Simulation summary

## K$_{2}$Li$_{2}$SnTe$_{4}$ (#42)
MACE-MPA-0+D3(BJ) (machine-learned potential) results
bulk modulus K: 21 GPa

## MnFePtAl (#216)
PBEsol results
bulk modulus K: 213 GPa

## ZrZn$_{2}$Ga (#139)
PBEsol results
bulk modulus K: 103 GPa

## ScIn$_{2}$AlN$_{4}$ (#12)
PBEsol results
bulk modulus K: 200 GPa

## AuAlS$_{2}$ (#84)
PBEsol results
bulk modulus K: 13 GPa

## SrBe$_{2}$N$_{2}$ (#140)
PBEsol results
bulk modulus K: 110 GPa

## Hf$_{3}$Sb (#221)
LDA results
bulk modulus K: 134 GPa

## Zn$_{3}$Al (#65)
PET-MAD-S 1.6 (machine-learned potential) results
bulk modulus K: 73 GPa